DFT results

1. L12 TiPd3, -3% [111] uniaxial strain: r2SCAN (remark: without LO-TO splitting) top optical phonon 233 cm-1
2. LiCu6In in P-6m2: PET-OMAD-S (machine-learned potential) (remark: without LO-TO splitting) top optical phonon 372 cm-1
3. L11 PtCu, under 3 GPa: HSE06 (remark: without LO-TO splitting) top optical phonon 235 cm-1
4. BeHgZn2Te4 in No. 115: SevenNet-l3i5 (machine-learned potential) (remark: without LO-TO splitting) top optical phonon 401 cm-1
5. Pb3SnO6 in No. 148, under 1.5 GPa: LDA (remark: without LO-TO splitting) top optical phonon 661 cm-1
6. B2Al4P5As in No. 156, (0001) in-plane biaxial strain of -0.75%: HSE06 (remark: without LO-TO splitting) top optical phonon 730 cm-1
7. VPSe in No. 71, in the unit cell of NbPSe: PBEsol (remark: without LO-TO splitting) top optical phonon 331 cm-1
8. SbI3Br2Cl6 in No. 2, under 1.5 GPa: HSE06+D3(BJ) (remark: without LO-TO splitting) top optical phonon 381 cm-1
9. LiAlSnS4 in I-4: r2SCAN (remark: without LO-TO splitting) top optical phonon 448 cm-1
10. SrPtO3 in Imma: PET-OMat-S (machine-learned potential) (remark: without LO-TO splitting) top optical phonon 581 cm-1
11. GaAl4N5 in Imm2: PBEsol (remark: without LO-TO splitting) top optical phonon 777 cm-1
12. Mg2Sn2GeO8 in No. 5: PBEsol (remark: without LO-TO splitting) top optical phonon 678 cm-1
13. SnC in No. 136: PET-OMAD-S+D3(BJ) (machine-learned potential) (remark: without LO-TO splitting) top optical phonon 693 cm-1
14. NiAg5 in Cmmm, +1.5% biaxial strain in the (001) plane: EAM (force field) (remark: without LO-TO splitting) top optical phonon 185 cm-1
15. SrCaZn2Cl8 in No. 82, [001], [110] shear strain component = +5.4%: PBEsol (remark: without LO-TO splitting) top optical phonon 292 cm-1
16. TiRu2RhAl2 in Cmmm: HSE06 (remark: without LO-TO splitting) top optical phonon 352 cm-1
17. LaAg2Al2 in No. 139, +1% [110] uniaxial strain: PBEsol (remark: without LO-TO splitting) top optical phonon 345 cm-1
18. ScGa2 in No. 191: HSE06 (remark: without LO-TO splitting) top optical phonon 236 cm-1
19. NiCu4 in No. 87, in the unit cell of PdCu4: r2SCAN (remark: without LO-TO splitting) top optical phonon 202 cm-1
20. TaNbS2Se2 in No. 156: r²SCAN+D3(BJ) (remark: without LO-TO splitting) top optical phonon 380 cm-1
21. BaMg2Sb2O8 in No. 148: PBEsol (remark: without LO-TO splitting) top optical phonon 768 cm-1
22. Zr2TaC3 in No. 164: HSE06 (remark: without LO-TO splitting) top optical phonon 659 cm-1
23. MgGaPd2 in No. 225: BEEF-vdW (remark: without LO-TO splitting) top optical phonon 262 cm-1
24. W2Ru3Ir3 in No. 38: PBEsol (remark: without LO-TO splitting) top optical phonon 252 cm-1
25. fluorite-type SrBr2: LDA (remark: without LO-TO splitting) top optical phonon 120 cm-1
26. NiSnP in No. 216: LDA (remark: without LO-TO splitting) top optical phonon 197 cm-1
27. Ga3N2As in No. 156, biaxially strained by +2% in the (10-10) plane, cell otherwise fixed: r2SCAN (remark: without LO-TO splitting) top optical phonon 625 cm-1
28. CaV2Ga4 in No. 139: HSE06 (remark: without LO-TO splitting) top optical phonon 290 cm-1
29. ZrSnS3Se in No. 156: optB88-vdW (remark: without LO-TO splitting) top optical phonon 321 cm-1
30. CsRbNaAlH6 in F-43m, +1% biaxial strain in the (001) plane, other dimensions held: PBEsol (remark: without LO-TO splitting) top optical phonon 1427 cm-1
31. Li2CuBi in No. 63: r2SCAN (remark: without LO-TO splitting) top optical phonon 344 cm-1
32. Au3P2 in No. 115: MACE-MPA-0 (machine-learned potential) (remark: without LO-TO splitting) top optical phonon 200 cm-1